formula, symmetry, functional, weak magnetic polarization (μ0M) [mT]
TlFeO3, Pnma, r²SCAN+U, 9.6
FeSbO4, I41md, r²SCAN+U, 0